With r2SCAN, we obtain for the Σ5 [001] (670)/(9-20) asymmetrical tilt grain boundary in face-centered cubic rhodium (remark: not checked against measurements) an ideal fracture energy referenced to plain, relaxed crystal surfaces of 3.87 J/m^2 and a perfect-crystal cleavage energy for the planes of the boundary of 5.47 J/m^2.